At the PBEsol level, PtNi₂Si₃ in R3m shows a DOS within ~0.2 eV of E_F of 0.421 states/eV per atom.

According to r²SCAN+SOC, Pt₄Ag in R-3m has a DOS within ~0.2 eV of E_F of 1.131 states/eV per atom.

According to HSE06, the (100) surface of Co₃Ga₂Ge₂ in Immm (7.8 Å thick layer) has a DOS within ~0.2 eV of E_F of 0.424 states/eV per atom.

At the MS-B86bl level, a (110)-oriented film of LaNi₃Zn₂ (~12 Å thick, indexed on the ordered crystal's axes) shows a DOS within ~0.2 eV of E_F of 0.664 states/eV per atom.

At the r2SCAN level, the (001) surface of FeCoNi₃ in Cmcm (3.5 Å thick layer) shows a DOS within ~0.2 eV of E_F of 0.899 states/eV per atom, a near-E_F spin polarization of -66.04 % and a maximum local spin moment of 3.307 Bohr magnetons.

According to HSE06, the (10-10) surface of Nb₂Ru in P-3m1 (11.7 Å thick layer) has a DOS within ~0.2 eV of E_F of 0.609 states/eV per atom.

According to TM, Ru₂RhNi₂Al₅ in P4mm has a DOS within ~0.2 eV of E_F of 0.458 states/eV per atom.

At the LDA level, a (11-20)-oriented film of NiSn (thickness ≈ 14 Å, Al substituted for the outermost Sn) (remark: doubtful) shows a DOS within ~0.2 eV of E_F of 0.471 states/eV per atom.

At the PBEsol level, the (11-20) surface of CaLa₂P in R-3m (8.0 Å thick layer) shows a DOS within ~0.2 eV of E_F of 1.362 states/eV per atom.

At the r2SCAN level, a (10-10)-oriented film of Sr₂RhGa₆ (~10 Å thick, indexed on the ordered crystal's axes) shows a DOS within ~0.2 eV of E_F of 0.428 states/eV per atom.

At the SOGGA level, BaCuGa₂ in Cmcm shows a DOS within ~0.2 eV of E_F of 0.487 states/eV per atom.

At the PBEsol level, the (101) surface of MnPd₄Al₅ in P4/mmm (11.8 Å thick layer) shows a DOS within ~0.2 eV of E_F of 0.456 states/eV per atom, a near-E_F spin polarization of -19.83 % and a maximum local spin moment of 2.801 Bohr magnetons.